Simulation summary

Crystal, Space group, Functional, Mean electron effective mass [electron masses]
C8H12CdN6S4, P21/c, r2SCAN+rVV10, 4.30